Relaxed structures from a DFT study of Cu on Si's site at the Si core of the Lomer edge dislocation in SiC (F-43m)

They can include metastable forms and reference structures, such as a clean host or a free molecule. Learned potentials proposed many of the starting structures, and made any amorphous part.

The defect in the dipole's cell (C280CuSi279, charge -1, net moment 2 μB), relaxed in r2SCAN:
560
Lattice="15.3561 -15.482 -1.5404 15.3562 15.482 1.5401 0 0 12.3218" pbc="T T T"
Si 15.316 -13.822 0
C 13.917 -12.655 0
C 16.97 -12.726 0
Si 15.745 -9.397 0
Si 18.826 -9.442 -0.001
Si 12.735 -9.318 -0.001
Si 9.727 -9.202 -0.001
C 20.431 -8.351 0
C 14.276 -8.265 0
C 17.312 -8.304 0
C 8.187 -8.192 -0.001
C 11.271 -8.207 -0.002
Si 6.667 -5.145 0.01
Si 9.708 -5.145 0.01
Si 12.726 -5.07 0.001
Si 15.726 -4.988 0
Si 18.817 -4.947 0
Si 21.965 -4.878 0
Si 25.123 -4.879 0
C 5.18 -4.059 0.005
C 11.195 -4.059 0.005
C 14.161 -3.908 0.001
C 17.212 -3.86 0
C 20.337 -3.79 0
C 26.75 -3.79 0
C 23.544 -3.692 0
Si 7.048 -1.054 0.004
Si 9.326 -1.053 0.005
Si 4.191 -0.68 -0.001
Si 12.183 -0.68 -0.001
Si 1.133 -0.584 0
Si 15.242 -0.584 0
Si 18.35 -0.516 0
Si 28.737 -0.516 0
Si 21.548 -0.364 0
Si 25.539 -0.364 0
C 8.187 -4.209 0.14
C 15.069 -14.908 1.54
Si 14.074 -11.566 1.539
Si 17.123 -11.633 1.54
C 18.759 -10.558 1.54
C 15.665 -10.491 1.54
C 12.678 -10.377 1.539
Si 8.187 -7.178 1.541
Si 11.272 -7.19 1.543
Si 14.284 -7.196 1.54
Si 17.322 -7.192 1.54
Si 20.433 -7.203 1.54
Si 23.543 -7.207 1.54
C 6.631 -6.189 1.55
C 9.743 -6.189 1.549
C 12.778 -6.12 1.541
C 15.786 -6.082 1.54
C 18.865 -6.074 1.54
C 21.988 -6.034 1.54
Si 5.259 -3.016 1.542
Si 11.115 -3.016 1.542
Si 14.033 -2.822 1.54
Si 17.091 -2.758 1.54
Si 20.253 -2.666 1.54
Si 26.834 -2.666 1.54
Si 23.544 -2.536 1.54
C 3.933 -1.758 1.541
C 12.442 -1.758 1.541
C 15.461 -1.671 1.54
C 18.556 -1.612 1.54
C 28.531 -1.612 1.54
C 21.77 -1.48 1.54
C 25.318 -1.481 1.54
Si 6.235 1.436 1.541
Si 10.14 1.436 1.542
Si 3.051 1.596 1.539
Si 13.324 1.596 1.539
Si 16.415 1.66 1.54
Si 19.438 1.757 1.54
Si 27.65 1.758 1.54
Si 22.255 2.086 1.54
Si 24.833 2.085 1.54
C 8.187 2.415 1.542
C 4.779 2.659 1.541
C 11.596 2.659 1.541
C 14.761 2.756 1.54
C 17.814 2.827 1.54
C 20.7 3.046 1.54
C 26.387 3.046 1.54
C 23.544 3.321 1.54
Si 6.621 5.946 1.54
Si 9.754 5.946 1.54
Si 12.905 6.04 1.54
Si 15.986 6.085 1.54
Si 18.996 6.164 1.539
Si 22.004 6.28 1.539
C 8.187 7.113 1.54
C 11.3 7.131 1.54
C 14.418 7.178 1.54
C 17.455 7.217 1.54
C 20.46 7.275 1.538
Si 19.005 10.411 1.541
Si 12.914 10.534 1.54
Si 16.005 10.494 1.54
C 14.519 11.622 1.54
C 17.57 11.574 1.541
Si 8.187 -3.176 1.578
C 6.771 -2.042 1.556
C 9.603 -2.042 1.556
Si 15.316 -13.822 3.08
C 13.917 -12.655 3.08
C 16.969 -12.725 3.08
Si 15.747 -9.398 3.081
Si 18.826 -9.441 3.08
Si 12.739 -9.324 3.081
Si 9.729 -9.208 3.081
C 20.431 -8.351 3.08
C 14.277 -8.267 3.081
C 17.313 -8.304 3.081
C 8.187 -8.2 3.081
C 11.275 -8.216 3.083
Si 6.653 -5.165 3.083
Si 9.721 -5.165 3.083
Si 12.729 -5.073 3.081
Si 15.727 -4.989 3.08
Si 18.817 -4.948 3.08
Si 21.965 -4.878 3.08
Si 25.122 -4.879 3.08
C 8.187 -4.178 3.111
C 5.18 -4.06 3.083
C 11.195 -4.06 3.083
C 14.161 -3.907 3.081
C 17.212 -3.86 3.081
C 20.338 -3.79 3.08
C 26.75 -3.791 3.08
C 23.544 -3.692 3.08
Si 7.037 -1.033 3.084
Si 9.337 -1.032 3.084
Si 4.181 -0.678 3.08
Si 12.193 -0.678 3.08
Si 1.129 -0.584 3.08
Si 15.246 -0.584 3.08
Si 18.352 -0.516 3.08
Si 28.735 -0.516 3.08
Si 21.549 -0.364 3.08
Si 25.539 -0.364 3.08
C 5.895 0.385 3.083
C 10.479 0.385 3.083
C 2.8 0.515 3.081
C 13.575 0.515 3.081
C 16.662 0.574 3.08
C 19.759 0.671 3.08
C 27.328 0.671 3.08
C 22.725 1.067 3.08
C 24.362 1.067 3.08
Si 8.187 3.579 3.08
Si 4.906 3.763 3.08
Si 11.469 3.763 3.08
Si 14.608 3.849 3.08
Si 17.657 3.916 3.08
Si 20.609 4.1 3.08
Si 26.478 4.1 3.08
Si 23.544 4.289 3.08
C 6.595 4.787 3.081
C 9.779 4.787 3.081
C 12.972 4.923 3.081
C 16.066 4.991 3.08
C 19.053 5.105 3.079
C 22.013 5.268 3.079
C 25.074 5.269 3.079
Si 11.298 8.279 3.08
Si 14.409 8.29 3.08
Si 17.447 8.286 3.081
Si 20.459 8.292 3.084
C 9.743 9.448 3.08
C 12.866 9.408 3.08
C 15.944 9.399 3.081
C 18.953 9.362 3.081
Si 14.64 12.724 3.08
Si 17.698 12.66 3.08
C 16.27 13.811 3.081
C 15.069 -14.908 4.621
Si 14.075 -11.568 4.621
Si 17.124 -11.633 4.621
C 18.759 -10.559 4.621
C 15.665 -10.491 4.621
C 12.681 -10.38 4.621
Si 8.187 -7.186 4.621
Si 11.272 -7.192 4.621
Si 14.284 -7.197 4.621
Si 17.322 -7.192 4.621
Si 20.433 -7.203 4.621
Si 23.543 -7.207 4.621
C 6.638 -6.186 4.621
C 9.737 -6.186 4.621
C 12.777 -6.121 4.621
C 15.786 -6.083 4.621
C 18.865 -6.074 4.621
C 21.988 -6.034 4.621
Si 8.187 -3.17 4.621
Si 5.256 -3.016 4.621
Si 11.118 -3.016 4.621
Si 14.035 -2.822 4.621
Si 17.092 -2.758 4.621
Si 20.254 -2.666 4.621
Si 26.834 -2.666 4.621
Si 23.544 -2.536 4.621
C 6.771 -2.04 4.621
C 9.604 -2.04 4.621
C 3.931 -1.758 4.621
C 12.443 -1.758 4.621
C 15.462 -1.671 4.621
C 18.557 -1.612 4.621
C 28.53 -1.612 4.621
C 21.77 -1.48 4.621
C 25.318 -1.48 4.621
Si 6.232 1.439 4.621
Si 10.143 1.439 4.621
Si 3.049 1.597 4.621
Si 13.326 1.597 4.621
Si 16.415 1.66 4.62
Si 19.438 1.757 4.62
Si 27.65 1.758 4.62
Si 22.255 2.086 4.62
Si 24.833 2.086 4.62
C 8.187 2.415 4.621
C 4.777 2.66 4.621
C 11.597 2.66 4.621
C 14.762 2.756 4.621
C 17.814 2.827 4.62
C 20.7 3.046 4.62
C 26.387 3.046 4.62
C 23.544 3.321 4.62
Si 6.621 5.947 4.621
Si 9.754 5.947 4.621
Si 12.905 6.04 4.621
Si 15.984 6.084 4.621
Si 18.992 6.158 4.621
Si 22.002 6.274 4.621
C 8.187 7.113 4.621
C 11.3 7.131 4.621
C 14.418 7.178 4.621
C 17.454 7.215 4.621
C 20.456 7.266 4.623
Si 19.002 10.409 4.621
Si 12.914 10.534 4.621
Si 16.004 10.493 4.621
C 14.519 11.622 4.621
C 17.569 11.575 4.621
C 8.187 -4.177 6.131
Si 15.316 -13.822 6.162
C 13.918 -12.655 6.162
C 16.97 -12.726 6.161
Si 15.747 -9.398 6.161
Si 18.827 -9.442 6.161
Si 12.739 -9.324 6.16
Si 9.729 -9.208 6.161
C 20.431 -8.351 6.161
C 14.277 -8.267 6.161
C 17.313 -8.304 6.161
C 8.187 -8.2 6.161
C 11.275 -8.216 6.159
Si 6.654 -5.165 6.159
Si 9.721 -5.165 6.159
Si 12.729 -5.073 6.161
Si 15.727 -4.988 6.161
Si 18.817 -4.947 6.161
Si 21.965 -4.878 6.161
Si 25.122 -4.878 6.161
C 5.18 -4.06 6.159
C 11.195 -4.06 6.159
C 14.161 -3.907 6.161
C 17.212 -3.86 6.161
C 20.338 -3.79 6.161
C 26.75 -3.79 6.161
C 23.544 -3.692 6.161
Si 7.037 -1.032 6.158
Si 9.337 -1.032 6.158
Si 4.181 -0.678 6.162
Si 12.193 -0.678 6.162
Si 1.129 -0.584 6.161
Si 15.246 -0.584 6.161
Si 18.352 -0.516 6.161
Si 28.735 -0.516 6.161
Si 21.549 -0.364 6.161
Si 25.539 -0.364 6.161
C 5.895 0.385 6.158
C 10.479 0.385 6.158
C 2.8 0.515 6.161
C 13.575 0.515 6.161
C 16.662 0.574 6.161
C 19.759 0.671 6.161
C 27.328 0.671 6.161
C 22.725 1.068 6.161
C 24.362 1.067 6.161
Si 8.187 3.579 6.161
Si 4.906 3.763 6.161
Si 11.469 3.763 6.161
Si 14.607 3.849 6.161
Si 17.656 3.914 6.161
Si 20.608 4.099 6.161
Si 26.479 4.099 6.161
Si 23.544 4.288 6.161
C 6.595 4.787 6.161
C 9.779 4.787 6.161
C 12.972 4.923 6.161
C 16.066 4.99 6.161
C 19.05 5.102 6.161
C 22.012 5.266 6.161
C 25.075 5.266 6.161
Si 11.298 8.279 6.161
Si 14.409 8.289 6.161
Si 17.446 8.285 6.161
Si 20.459 8.29 6.161
C 9.743 9.448 6.161
C 12.865 9.408 6.161
C 15.945 9.399 6.161
C 18.954 9.361 6.161
Si 14.639 12.723 6.161
Si 17.696 12.66 6.161
C 16.269 13.811 6.161
C 15.071 -14.909 7.702
Si 14.074 -11.566 7.702
Si 17.124 -11.634 7.702
C 18.76 -10.56 7.702
C 15.665 -10.491 7.702
C 12.679 -10.377 7.703
Si 8.187 -7.178 7.7
Si 11.272 -7.19 7.698
Si 14.284 -7.196 7.701
Si 17.322 -7.192 7.701
Si 20.433 -7.203 7.701
Si 23.543 -7.207 7.701
C 6.632 -6.189 7.692
C 9.743 -6.189 7.692
C 12.778 -6.12 7.7
C 15.786 -6.082 7.701
C 18.866 -6.074 7.701
C 21.988 -6.034 7.701
Si 8.187 -3.176 7.663
Si 5.259 -3.016 7.7
Si 11.115 -3.016 7.7
Si 14.033 -2.822 7.702
Si 17.091 -2.758 7.701
Si 20.253 -2.666 7.701
Si 26.834 -2.666 7.701
Si 23.544 -2.536 7.701
C 6.771 -2.042 7.686
C 9.603 -2.042 7.686
C 3.933 -1.758 7.701
C 12.442 -1.758 7.7
C 15.461 -1.671 7.701
C 18.556 -1.612 7.701
C 28.531 -1.612 7.701
C 21.77 -1.48 7.701
C 25.318 -1.48 7.701
Si 6.235 1.436 7.7
Si 10.139 1.436 7.7
Si 3.051 1.596 7.702
Si 13.324 1.596 7.702
Si 16.415 1.66 7.702
Si 19.437 1.757 7.702
Si 27.65 1.757 7.702
Si 22.255 2.086 7.702
Si 24.833 2.086 7.702
C 8.187 2.415 7.699
C 4.779 2.659 7.7
C 11.596 2.659 7.7
C 14.761 2.755 7.702
C 17.813 2.826 7.702
C 20.7 3.046 7.702
C 26.387 3.046 7.702
C 23.544 3.321 7.702
Si 6.621 5.946 7.702
Si 9.753 5.946 7.702
Si 12.904 6.04 7.702
Si 15.984 6.084 7.702
Si 18.992 6.158 7.701
Si 22.002 6.274 7.701
C 8.187 7.113 7.702
C 11.3 7.131 7.701
C 14.418 7.177 7.702
C 17.453 7.215 7.701
C 20.456 7.266 7.699
Si 19.002 10.409 7.701
Si 12.914 10.534 7.701
Si 16.004 10.493 7.701
C 14.519 11.622 7.701
C 17.569 11.575 7.701
C 8.187 -4.209 9.102
Si 15.317 -13.822 9.242
C 13.918 -12.655 9.242
C 16.971 -12.727 9.242
Si 15.746 -9.397 9.242
Si 18.826 -9.442 9.241
Si 12.735 -9.318 9.243
Si 9.727 -9.202 9.242
C 20.431 -8.352 9.241
C 14.276 -8.265 9.242
C 17.313 -8.304 9.241
C 8.187 -8.192 9.243
C 11.271 -8.207 9.243
Si 6.667 -5.145 9.232
Si 9.708 -5.145 9.232
Si 12.726 -5.07 9.24
Si 15.726 -4.988 9.241
Si 18.817 -4.947 9.241
Si 21.965 -4.878 9.241
Si 25.122 -4.878 9.241
C 5.18 -4.059 9.237
C 11.195 -4.059 9.236
C 14.161 -3.908 9.241
C 17.212 -3.86 9.241
C 20.337 -3.79 9.241
C 26.75 -3.79 9.241
C 23.544 -3.692 9.241
Si 7.048 -1.054 9.237
Si 9.327 -1.053 9.237
Si 4.192 -0.68 9.243
Si 12.183 -0.68 9.243
Si 1.133 -0.584 9.242
Si 15.242 -0.584 9.242
Si 18.35 -0.516 9.242
Si 28.737 -0.516 9.242
Si 21.548 -0.364 9.242
Si 25.539 -0.364 9.241
C 5.904 0.38 9.234
C 10.471 0.38 9.234
C 2.805 0.512 9.242
C 13.57 0.512 9.242
C 16.66 0.573 9.242
C 19.759 0.671 9.242
C 27.329 0.671 9.242
C 22.725 1.067 9.242
C 24.362 1.067 9.242
Si 8.187 3.575 9.242
Si 4.907 3.759 9.242
Si 11.467 3.759 9.242
Si 14.607 3.848 9.242
Si 17.657 3.916 9.242
Si 20.609 4.1 9.242
Si 26.478 4.1 9.242
Si 23.544 4.289 9.242
C 6.596 4.785 9.242
C 9.779 4.785 9.242
C 12.971 4.922 9.242
C 16.066 4.991 9.242
C 19.052 5.105 9.243
C 22.013 5.268 9.243
C 25.074 5.268 9.243
Si 11.298 8.279 9.242
Si 14.409 8.29 9.242
Si 17.447 8.286 9.241
Si 20.459 8.292 9.239
C 9.743 9.448 9.242
C 12.865 9.408 9.242
C 15.944 9.399 9.241
C 18.953 9.362 9.241
Si 14.64 12.724 9.242
Si 17.698 12.66 9.242
C 16.27 13.811 9.241
C 15.071 -14.909 10.782
Si 14.074 -11.565 10.782
Si 17.124 -11.633 10.781
C 18.76 -10.56 10.781
C 15.665 -10.491 10.781
C 12.678 -10.376 10.782
Si 8.187 -7.168 10.782
Si 11.261 -7.176 10.782
Si 14.281 -7.194 10.782
Si 17.321 -7.192 10.781
Si 20.433 -7.203 10.781
Si 23.543 -7.207 10.781
C 6.645 -6.163 10.782
C 9.73 -6.163 10.782
C 12.775 -6.117 10.782
C 15.785 -6.082 10.782
C 18.865 -6.074 10.781
C 21.988 -6.034 10.781
Cu 8.188 -3.308 10.782
Si 5.284 -3.029 10.782
Si 11.091 -3.029 10.782
Si 14.028 -2.824 10.782
Si 17.089 -2.759 10.782
Si 20.253 -2.666 10.782
Si 26.835 -2.666 10.782
Si 23.544 -2.536 10.782
C 6.735 -1.982 10.782
C 9.64 -1.981 10.782
C 3.942 -1.762 10.782
C 12.432 -1.762 10.782
C 15.456 -1.672 10.782
C 18.555 -1.612 10.782
C 28.532 -1.612 10.782
C 21.769 -1.48 10.782
C 25.318 -1.48 10.782
Si 6.238 1.425 10.782
Si 10.137 1.426 10.782
Si 3.052 1.594 10.782
Si 13.323 1.594 10.782
Si 16.414 1.66 10.782
Si 19.437 1.757 10.782
Si 27.65 1.758 10.782
Si 22.255 2.085 10.782
Si 24.833 2.085 10.782
C 8.187 2.41 10.782
C 4.782 2.654 10.782
C 11.593 2.654 10.782
C 14.76 2.755 10.782
C 17.813 2.827 10.782
C 20.7 3.046 10.782
C 26.387 3.046 10.782
C 23.544 3.321 10.782
Si 6.621 5.945 10.782
Si 9.754 5.945 10.782
Si 12.904 6.039 10.782
Si 15.985 6.085 10.782
Si 18.996 6.164 10.783
Si 22.004 6.28 10.782
C 8.187 7.112 10.782
C 11.3 7.13 10.782
C 14.418 7.178 10.782
C 17.455 7.217 10.782
C 20.46 7.275 10.784
Si 19.005 10.411 10.781
Si 12.914 10.534 10.782
Si 16.005 10.494 10.782
C 14.519 11.622 10.782
C 17.57 11.574 10.781
C 5.904 0.38 12.33
C 10.471 0.38 12.33
C 2.805 0.512 12.322
C 13.57 0.512 12.322
C 16.66 0.573 12.322
C 19.759 0.671 12.322
C 27.329 0.671 12.322
C 22.725 1.067 12.322
C 24.362 1.067 12.322
Si 8.187 3.575 12.321
Si 4.907 3.759 12.321
Si 11.467 3.759 12.321
Si 14.607 3.849 12.322
Si 17.657 3.917 12.322
Si 20.61 4.101 12.322
Si 26.477 4.101 12.322
Si 23.544 4.289 12.322
C 6.596 4.785 12.322
C 9.779 4.785 12.322
C 12.971 4.922 12.322
C 16.066 4.991 12.322
C 19.053 5.105 12.322
C 22.013 5.269 12.322
C 25.074 5.269 12.322
Si 11.298 8.279 12.322
Si 14.41 8.29 12.322
Si 17.45 8.288 12.322
Si 20.47 8.306 12.322
C 9.743 9.448 12.322
C 12.866 9.408 12.322
C 15.946 9.4 12.322
C 18.956 9.365 12.322
Si 14.642 12.723 12.322
Si 17.703 12.658 12.322
C 16.274 13.81 12.322
